DFT results

SbBN2 in R3m (-2.4% biaxial strain in the (0001) plane) was studied in DFT (LDA), where its DOS near E_F (about ±0.2 eV) equals 0.201 states/eV per atom, its avg. Fermi velocity v_F equals 5.573 10⁵ m/s, its energy difference ΔE with respect to the unstrained lattice equals 21.03 meV/atom and its average in-plane stress (σ_xx + σ_yy)/2 (tensile > 0) equals -14.20 GPa.
Within DFT (LDA), delta-titanium nitride (ε_[110] = +0.75%, uniaxial) is found to have a DOS near E_F (about ±0.2 eV) of 0.389 states/eV per atom, an avg. Fermi velocity v_F of 7.491 10⁵ m/s, an energy difference ΔE with respect to the unstrained lattice of 0.800 meV/atom and a stress along the uniaxial loading direction (positive for tension) of 3.645 GPa.
Within DFT-PBE, orthorhombic Mo2WTaP4 in Pmm2, orthorhombic (under biaxial strain of -1.6% in the (001) plane) is found to have a DOS near E_F (about ±0.2 eV) of 0.380 states/eV per atom, an energy difference ΔE with respect to the unstrained lattice of 10.99 meV/atom and an average in-plane stress (σ_xx + σ_yy)/2 (tensile > 0) of -7.370 GPa.
Within PBEsol+D3(BJ), cubic ZnSn3O4 in Pm-3m, cubic is found to have a DOS near E_F (about ±0.2 eV) of 0.241 states/eV per atom.
cubic molybdenum in Fm-3m, cubic was studied in DFT-PBE, where its DOS near E_F (about ±0.2 eV) equals 1.207 states/eV per atom and its avg. Fermi velocity v_F equals 5.608 10⁵ m/s.
Within DFT-PBE, LaPt5 in P6/mmm (+3.6% shear strain between [1-100] and [11-20]) (remark: doubtful) is found to have a DOS near E_F (about ±0.2 eV) of 0.744 states/eV per atom.
Fe2Co2Pd3Ni in P2/m (+1.6% biaxial strain in the (001) plane) was studied in DFT-PBE, where its DOS near E_F (about ±0.2 eV) equals 0.951 states/eV per atom, its spin polarisation near the Fermi level equals -70.00 %, its largest atomic spin magnetic moment equals 2.984 μ_B, its energy difference ΔE with respect to the unstrained lattice equals 7.065 meV/atom and its average in-plane stress (σ_xx + σ_yy)/2 (tensile > 0) equals 5.286 GPa.
Within rev-vdW-DF2, a sheet of TiGePTe2 is found to have a DOS near E_F (about ±0.2 eV) of 0.408 states/eV per atom.
Within revTPSS, tetragonal titanium diselenide in P42/nmc, tetragonal is found to have a DOS near E_F (about ±0.2 eV) of 0.421 states/eV per atom.
tetragonal WMoO5 in I4mm, tetragonal was studied in DFT-r2SCAN, where its DOS near E_F (about ±0.2 eV) equals 0.381 states/eV per atom.
L12-ordered Au3Cu was studied in rSCAN (remark: doubtful), where its DOS near E_F (about ±0.2 eV) equals 0.307 states/eV per atom and its avg. Fermi velocity v_F equals 8.965 10⁵ m/s.
Pr2CuO4 in I4/mmm (-3% uniaxial strain along [100], other dimensions held) was studied in DFT-PBEsol (remark: doubtful: the cells may be in different spin or electronic states, so their differences needn't come from the stated change), where its DOS near E_F (about ±0.2 eV) equals 1.727 states/eV per atom.
tetragonal HgCdSTe in P4/mmm, tetragonal (at 1.5 gigapascals) was studied in DFT-PBE, where its DOS near E_F (about ±0.2 eV) equals 0.290 states/eV per atom and its avg. Fermi velocity v_F equals 7.096 10⁵ m/s.
MnP-type platinum monogermanide in Pnma, orthorhombic (shear strain of +4.5% between the [001] and [010] directions) was studied in DFT (LDA), where its DOS near E_F (about ±0.2 eV) equals 0.260 states/eV per atom, its energy difference ΔE with respect to the unstrained lattice equals 7.910 meV/atom and its shear stress equals 3.503 GPa.
orthorhombic InNi2Sb in Immm, orthorhombic was studied in SCAN, where its DOS near E_F (about ±0.2 eV) equals 0.517 states/eV per atom and its avg. Fermi velocity v_F equals 4.795 10⁵ m/s.
CuPt-ordered Ga2AsSb in R3m, rhombohedral was studied in DFT-PBEsol (remark: doubtful), where its DOS near E_F (about ±0.2 eV) equals 0.023 states/eV per atom.
monoclinic Ti3HfSi2Ge2 in Pm, monoclinic (ε_[100] = +2%, uniaxial) was studied in PW91, where its DOS near E_F (about ±0.2 eV) equals 0.310 states/eV per atom, its energy difference ΔE with respect to the unstrained lattice equals 4.273 meV/atom and its stress along the uniaxial loading direction (positive for tension) equals 4.344 GPa.
Within PW91, cubic SnLiMg in F-43m, cubic is found to have a DOS near E_F (about ±0.2 eV) of 0.450 states/eV per atom and an avg. Fermi velocity v_F of 8.182 10⁵ m/s.
In2O in Pn-3m was studied in LDA (VWN), where its DOS near E_F (about ±0.2 eV) equals 0.523 states/eV per atom.
Within WC, hexagonal vanadium monoselenide in P63/mmc, hexagonal (same cell size and shape as VP) is found to have a DOS near E_F (about ±0.2 eV) of 0.709 states/eV per atom.
tetragonal NiC3P4 in I-42m, tetragonal was studied in DFT (LDA), where its DOS near E_F (about ±0.2 eV) equals 0.034 states/eV per atom.
Within SCAN, SnPbGe2 in P-4m2 (+1.5% uniaxial strain along [100]) is found to have a DOS near E_F (about ±0.2 eV) of 0.101 states/eV per atom, an energy difference ΔE with respect to the unstrained lattice of 1.335 meV/atom and a stress along the uniaxial loading direction (positive for tension) of 1.025 GPa.
orthorhombic AuTe2I in Pmma, orthorhombic (uniaxial [010] strain of -2.4%, laterally clamped) was studied in PBE+D3 (remark: doubtful), where its DOS near E_F (about ±0.2 eV) equals 0.162 states/eV per atom.
tetragonal Al2CoMo in P4/mmm, tetragonal was studied in WC (remark: doubtful: the average over energy may be far from the value at the Fermi level itself, and can even change the other way), where its DOS near E_F (about ±0.2 eV) equals 0.609 states/eV per atom.